[r²SCAN+U] Ca2FeRhO6 [P2_1/c]: V/N = 11 Å3/atom
[r2SCAN] Zr3Ti2Mn3 [Cm]: V/N = 18 Å3/atom